Calculated properties

formula  symmetry  case  theory  remark  result
*HCHO → *HCO + *H on CH2CHCH2*-precovered Rh(111), 3.0 CH2CHCH2* nm⁻²  -  simulation cell of 1.01 nm² in the surface plane  RPBE//rev-vdW-DF2  not checked against measurements  ΔE_rxn (species adsorbed separately) -0.51 eV
[Cr(C3H2O4)(OH)(H2O)3]⁰(aq)  -  octahedral, quartet, ligand bound by 2 carboxyl O; ligand, in any protonation state: malonate  ωB97M-V/SMD//B3LYP-D4 with no outer waters  -  lowest chromium–carboxyl oxygen Wiberg bond order 0.45; highest Cr–O(carboxyl) Wiberg bond order 0.46; Wiberg bond order of the Cr–hydroxide bond 0.65; smallest WBI between Cr and a coordinated water molecule 0.23; WBI_max(Cr–OH₂) 0.27
molybdenum phosphide  #187  unsupported 1.11-nm-thick nanosheet with (0001) faces, made, 7 atomic layers, Mo-terminated on both sides, ordered Cl adlayer of 5.5 atoms/nm² on the top surface  RPBE on rescaled r²SCAN geometries  -  density of states at the Fermi energy per conductor atom 0.977 states/(eV atom)
indium gallium zinc oxide  #160  titanium dopant on an indium site, ordered model, q = +1, n_def = 1×10²⁰ cm⁻³, without phonon-carrier scattering  HSE06 (partly with r²SCAN force constants) + T-matrix and Boltzmann transport  the same calculation in r2SCAN missed its lab check on dopants that give free carriers; the defect's scattering is probably a little low; the real, disordered material conducts heat much less well  mode-averaged phonon-defect scattering rate at 1.5 THz with only the interatomic force constants (IFCs) perturbed 0.62 ns⁻¹
alpha-germanium monotelluride  -  rhenium dopant on a germanium site  DD-RSH-CAM  a charge may not be stable; this method missed its lab check on levels  ZPL energy for hole capture by the 0 charge state 0.27 eV; structural relaxation energy after a defect of charge 0 captures a hole 0.09 eV; emission peak energy for radiative hole capture in charge state 0 0.18 eV; free-to-bound emission linewidth at 300 K (hole capture in charge state 0) 0.16 eV
HfSiO4  I41/amd  La on Hf's site next to interstitial H, charge 0, C1 symmetry, local vibrational mode: the highest of 4, mainly a stretch of O-H  r2SCAN  rough, as the stretch pulls hard on its neighbours  H→D isotope shift of the defect's harmonic vibrational frequency -876.5 cm-1; ratio of harmonic wavenumbers before and after replacing the H atom in the defect with deuterium 1.373; ¹⁶O → ¹⁸O isotope shift of the harmonic frequency for an O atom 0.99 Å from the defect H atom -10.5 cm-1
aqueous oxidation of the Si-Si bond of Si(OH)3-SiH2PH2 (a cluster model of phosphorus-doped silicon) by H2O2  -  3 more waters included explicitly, 1 mol dm⁻³ etchant, oxidation proceeds stepwise  ωB97M-V/SMD//B3LYP-D4  this method missed its lab check  ΔG(separated reactants → reactant complex) at 25 °C 23.2 kJ/mol; ΔG‡(TS1) vs. separated reactants (Si–O formation + H transfer, 25 °C) 74.5 kJ/mol; relative Gibbs energy of intermediate 1 (adduct, 25 °C, separated reactants = 0) 72.7 kJ/mol; ΔG(IM2) relative to isolated reactants (adduct, T = 25 °C) 55.8 kJ/mol; Gibbs energy of the third transition state relative to the separated reactants (Si-O forms, Si-Si breaks, O-O breaks and 2 H transfers, 25 °C) 104.6 kJ/mol; G_rel of the product complex (25 °C, reference: infinitely separated reactants) -535.8 kJ/mol
amorphous 10:1:1 indium-gallium-zinc oxide  -  O atom (neighbours In at 2.06 Å (which has 5 O), In at 2.09 Å (6 O), In at 2.09 Å (6 O); 2.95 Å from the defect) at an O vacancy (charge 0; the missing O was bonded to 4 In; nearest metals In at 1.7 Å, In at 2.0 Å, In at 2.5 Å, In at 2.9 Å and Zn at 3.7 Å)  HSE06 ΔSCF on r²SCAN geometries  not checked against measurements; a learned potential made the glass  oxygen 1s core-level binding energy minus its mean value in the film without defects -0.02 eV
amorphous Si2N2O with surface concentrations [NH2] = 1.7 nm⁻², [OH] = 3.4 nm⁻² and [NH] = 3.4 nm⁻²  -  etch step (*N)(*O)2Si(NH2) + H2O(g) → (*N)(*O)Si(NH2)(OH) + *OH (H2O breaking the Si-O back bond), at the Si atom initially bonded to two O (1.63, 1.64 Å) and two N (1.71, 1.72 Å), 1.63 Å bond cleaved, 1.18 nm² surface cell  r²SCAN+rVV10  not checked against measurements; one patch of a glass that a learned potential made; one site of one small amorphous model; the surface is metastable, as it has a lower form  reactant adsorption energy (negative if bound) -0.92 eV; reaction energy at the most favourable site found (product relative to separated reactants) -0.26 eV
vitreous Nb2O5  -  reaction Nb-O + HF → Nb-F + H-O of one molecule with one Nb-O bond, for one representative 2 Å Nb–O bond, attacked Nb coordinated by 6 O, leaving O by 2 Nb, Nb–O–Nb angle 163°  r²SCAN+rVV10  barely checked against measurements; a learned potential made the glass; other bonds change too; probably about 0.2 eV too low, to judge by coupled cluster on molecules; the search is unsure in glasses with a metal; the attacked bond doesn't fully break  TS energy (relative to the isolated molecule and bare glass) 0.20 eV
cubic diamond (carbon)  -  substitutional platinum, spin magnetic moments of 0 and 1 μB in charge states 0 and -1, respectively, metastable in charge state -1  HISS  the spin is unsure; such values missed their lab check  Franck–Condon energy E_FC in final charge state 0, from the ground-state geometry of initial charge state -1 0.17 eV; Huang–Rhys S of the final charge state 0 after a vertical transition at the geometry of charge state -1 4.1; effective phonon energy ħΩ in charge state 0, along the 0/-1 configuration coordinate 41 meV; Franck–Condon energy E_FC in final charge state -1, from the ground-state geometry of initial charge state 0 0.15 eV; Huang–Rhys S of the final charge state -1 after a vertical transition at the geometry of charge state 0 3.9; effective phonon energy ħΩ in charge state -1, along the 0/-1 configuration coordinate 39 meV
a-SiOCN containing 11 at.% H (Si40O40N18C10H14 cell)  -  reaction Si-N + H2S → Si-SH + H-N of one molecule with one Si-N bond, for one typical Si–N bond of length 1.74 Å, Si bound to 2 O and 2 N, departing N bound to 3 Si, Si–N–Si angles of 107° and 124° to this bond  r²SCAN on r²SCAN+rVV10 geometries  not checked against measurements; the glass is a bond-switching model  pre-reaction complex (PRC) formation energy from the free gas molecule and the empty glass host -0.30 eV
amorphous 3:1:1 indium-gallium-zinc oxide  -  In atom (bonded to 5 O; 2.98 Å from the defect) at interstitial H (charge -1; as a hydroxyl; nearest metals In at 2.4 Å, In at 2.7 Å, In at 2.7 Å, In at 3.0 Å and Ga at 3.2 Å)  r2SCAN  such values missed their lab check, which had only other elements; a learned potential made the glass; the structure isn't a minimum in HSE06; it may ionize in a larger cell; metals trap two of the electrons, and in HSE06 such forms are almost never as stable as charge +1  QCC C_Q for In-115 212 MHz; η_Q 0.23
Al(CH3)3 adsorbed on Al-terminated RuAl(100) precovered with 1.9 chd per nm²  -  1.61 nm² cell, chd: 1,3-cyclohexadiene  r²SCAN+rVV10//rev-vdW-DF2  the same calculation in rev-vdW-DF2 missed its lab check on clean surfaces  adsorption energy E_ads (negative = bound) -1.78 eV
amorphous Al2O3 on amorphous InGa3Zn2O8  -  In atom (bonded to 6 O at 2.07 to 2.43 Å; bonded to the added O; 5.6 Å into the amorphous InGa3Zn2O8 from the other interface) at interstitial O (charge 0; 6.4 Å into the amorphous InGa3Zn2O8 from the interface) in a stack  r²SCAN ΔSCF on HSE06 geometries  atoms' shifts narrowly missed their lab check; one small model of the interface; includes a wider rearrangement of the stack; atoms move off their sites  In 3d chemical shift relative to the same atom in the absence of the defect 0.11 eV
pristine GaN(10-10)  -  ordered monolayer of the sulfonic acid C8H18O3S (R-SO3H → RSO3* + H*, R = octyl, H* on a surface anion)  rev-vdW-DF2  not checked against measurements; a small difference, which magnifies errors  reaction energy per additional molecule as coverage goes from 2.43 to 3.04 nm⁻² (negative if favourable) -4.7 eV; reaction energy per additional molecule as coverage goes from 3.04 to 4.06 nm⁻² (negative if favourable) -2.9 eV
isolated slab with 8 metal-atom layers built from bulk ferroelectric Pca21 ZrO2 in the (011) orientation  -  polar axis c, with 1 × (O added as a peroxide) on each face per 38 Å² cell, faces named by its polarization as cut  LDA on r²SCAN+rVV10 geometries  not checked against measurements; the film left that phase as it relaxed, and what it became depends on the search; the bare film is only metastable  oxygen adsorption energy E_ads per adatom in the peroxo configuration, with respect to the clean film and O2 (exothermic if negative) -1.136 eV
an N vacancy with added F near the interface of Si3N4 on the polar faces of GaN  -  1.2 Å into the amorphous Si3N4 from interface 1, the Ga face, (0001), of GaN against Si3N4  HSE06  one site in one model; not checked against measurements  binding energy of F referenced to interstitial F (4.7 Å into the amorphous Si3N4), Fermi energy at the VBM of GaN, positive = bound 4.31 eV; binding energy of F referenced to interstitial F (4.7 Å into the amorphous Si3N4), Fermi energy at mid-gap of GaN, positive = bound 2.82 eV; F binding energy, E_F at the bottom of the GaN conduction band, reference interstitial F 4.7 Å into amorphous Si3N4, positive when bound 0.60 eV
amorphous 1:3:6 indium-gallium-zinc oxide  -  Zn atom (bonded to 4 O; 3.71 Å from the defect) at interstitial H (charge -1; as H on metal; nearest metals Zn at 1.7 Å, Zn at 1.7 Å, Zn at 3.1 Å, Zn at 3.1 Å and Zn at 3.3 Å)  r2SCAN  such values missed their lab check; a learned potential made the glass; usually not the lowest form at this charge  ⁶⁷Zn C_Q 11.4 MHz; η_Q 0.62
Pd/Ta(110), single adatom at a close-packed step  -  -  transition-state theory on r²SCAN+rVV10 with PBEsol's prefactor  this method missed its lab check on barriers; the slab's magnetism may be an artefact  per-path rate constant for hopping along the foot of the step at 25 °C 4400 s⁻¹; per-path rate constant for hopping along the foot of the step at 100 °C 240000 s⁻¹; per-path rate constant for hopping along the foot of the step at 250 °C 2.4e+07 s⁻¹; per-path rate constant for hopping along the foot of the step at 400 °C 3e+08 s⁻¹
Ca adatom on a free-standing 1H-MoSe2 monolayer with a V_Se2 column vacancy (top and bottom Se of the same column missing)  -  -  r²SCAN+rVV10  this method missed its lab check  binding energy at the most stable site, relative to the free atom (positive = bound) 3.59 eV; transition-state energy for penetration relative to the free atom -0.01 eV; lowest-energy-site energy with respect to bulk calcium -1.36 eV; energy relative to bulk Ca at the transition state for passing through 2.23 eV; energy of the most strongly bound site measured from the adatom state on the pristine sheet -2.17 eV; energy change from an adatom on the pristine sheet to the transition state for crossing the sheet 1.42 eV
GaAl7N8  #8  chromium interstitial defect, ordered alloy  DD-RSH-CAM  a lower state may be missing; a charge may not be stable; this method missed its lab check  q_min (lowest stable charge state) -2 e
the aqueous cleavage of the Ta-O bond of TaO(OH)2-OTaO(OH)2 (a cluster model of Ta2O5) by F⁻  -  6 further explicit waters, etchant at 1 mol/L, a path on which the metal first binds the new group  ωB97M-V/SMD//B3LYP-D4  this method missed its lab check; includes the metal's uptake of water; the metal may hold too few waters; forms with a further bridge, which can be much lower, were left out  ΔG(separated reactants → reactant complex) at 25 °C -106.1 kJ/mol; activation free energy from the separated reactants to the first transition state (Ta–F bond formation) at 25 °C -88.0 kJ/mol; ΔG for forming the first intermediate, with the bond unbroken and a new non-water ligand on the metal, from the separate reactants at 25 °C -139.4 kJ/mol; free energy of the hydrogen-transfer transition state TS2 with respect to the isolated reactants at 25 °C -100.4 kJ/mol; Gibbs free energy of the second intermediate (bond intact, new non-water ligand on the metal) relative to the separated reactants at 25 °C -123.4 kJ/mol; Gibbs energy ΔG of the Ta–O bond-breaking transition state TS3 at 25 °C referenced to infinitely separated reactants -83.4 kJ/mol
(101) surface of α-cristobalite SiO2 with a single-silanol density of 4.9 nm⁻²  -  N atom (in C4H12NO3Si; bonded to 2 C and Si) of the adsorbed product of the step O-SiH2(NEt2)* + O3 → O-SiH2(NEtCHMe-OOOH)* (earlier: SiH2(NEt2)2 binds at O-H and loses NEt2 as HNEt2), surface coverage 0.61 nm⁻²  r²SCAN+rVV10  the product may have lower forms  shortest N–C bond 1.42 angstrom; N-C bond length (max) 1.47 angstrom; d(N–Si) 1.73 angstrom; height above the topmost non-hydrogen atom of the adsorbate-free surface 2.6 angstrom
Si-site vacancy in the interface region of Al2O3 on a 4H-SiC(0001) substrate  -  depth 5.9 Å in 4H-SiC from interface 1, Si-face (0001) 4H-SiC/Al2O3, 4-fold C-coordinated site  HSE06  one site in one model; the defect moves or rebonds away from this site; this method missed its lab check  trap energy E_T − E_V for the +2/+1 transition, with E_V of 4H-SiC 1.37 eV; E_CBM − ε(+2/+1) in 4H-SiC 1.77 eV; ε(+2/+1) − E_VBM, a-Al2O3 2.86 eV; (+2/+1) charge transition level below the CBM of amorphous Al2O3 2.58 eV; trap energy E_T − E_V for the +1/0 transition, with E_V of 4H-SiC 2.04 eV; E_CBM − ε(+1/0) in 4H-SiC 1.10 eV
amorphous In-Ga-O with In:Ga = 3:1  -  In atom (bonded to 6 O at 2.10 to 2.28 Å), defect-free quenched configuration #5  r2SCAN  such values missed their lab check, which had only other elements; a learned potential made the glass  QCC C_Q for In-115 -193 MHz; η_Q 0.41
amorphous 2:3:1 indium-gallium-zinc oxide  -  O atom (bonded to 3 Ga; 2.36 Å from the defect) at interstitial H (charge -1; as H on metal; nearest metals Ga at 1.7 Å, In at 1.9 Å, Ga at 2.8 Å, Ga at 3.0 Å and Ga at 3.0 Å)  HSE06 on r²SCAN geometries  such values missed their lab check; a learned potential made the glass; usually not the lowest form at this charge  ¹⁷O NMR quadrupolar coupling parameter C_Q 5.47 MHz
gaseous SH  -  name: sulfanyl radical  binary-encounter-Bethe (BEB) theory on G0W0 levels//ωB97X-D3(BJ)  not checked against measurements  electron impact energy at maximum σ_ion 61 eV
polar orthorhombic (Pca21) ZrO2 with Ti on 12.5% of the cation sites  -  (111) film at -2% biaxial strain, one quasi-random Zr28Ti4O64 cell, uniform polarization reversal through the tetragonal structure  LDA  not checked against measurements; the tetragonal structure is distorted  polarization switching barrier 35.6 meV per formula unit; energy of the switched state relative to the initial state, with the dopant sites unchanged -2.3 meV per formula unit; half the switched polarization along c 62.3 μC/cm2
amorphous-phase Ga2O3  -  O atom (bonded to 3 Ga at 1.85 to 1.88 Å) (the lower in coupling of 2 such), defect-free quenched configuration #8  HSE06 on r²SCAN geometries  such values missed their lab check; a learned potential made the glass  ¹⁷O NMR quadrupolar coupling parameter C_Q 5.10 MHz
WS2 (monolayer)  -  one impact of a neutral 25 eV H atom, incident along the normal, aimed at a point 0.1 Å from the highest W atom, on a line that passes 1.77 Å from S at the top and 1.80 Å from S at the top, slab at 0 K  r²SCAN molecular dynamics  not checked against measurements; one trajectory, not a mean  final number of broken substrate bonds 0.00
bare β-Si3N4(0001)  -  C atom (bonded to O and Mo; C-O 1.15 Å, C-Mo 1.98 Å; one of 3 alike) of intact adsorbed Mo(CO)6, coverage 0.67 per nm²  r²SCAN ΔSCF on r²SCAN+rVV10 geometries  not checked against measurements; the surface is metastable, as it has a lower form; at best metastable, as a reacted form is lower  C 1s XPS chemical shift vs. C bonded to O and Mo in gaseous molybdenum hexacarbonyl -0.97 eV; initial-state part of the C 1s shift (relative to C bonded to O and Mo in gaseous hexacarbonylmolybdenum) 0.30 eV; final-state (screening) part of the C 1s shift (relative to C bonded to O and Mo in gaseous hexacarbonylmolybdenum) -1.27 eV